Calculated properties

With PBEsol, we obtain for Sc4IrCo2 (R-3m) an E_f of -0.5 eV/atom.